Simulation summary

tetragonal Mo1 W1 (P4/nmm); r2SCAN; density ρ 14.74 g/cc; E_hull (compound itself excluded from the hull) 8 meV/atom; cohesive energy 6.80 eV atom⁻¹; N(EF) 0.47 per eV per atom